First-principles data

According to r²SCAN+rVV10, Mo(CO)6 adsorbed on a full inhibitor layer of pyridine (bound by pyridine → C5H4N* + ½ H2; 4.7 per nm²) on bare tungsten(110) (1.48 nm² cell) (remark: not checked against measurements) has a molecular adsorption energy (negative if bound) of -0.44 eV.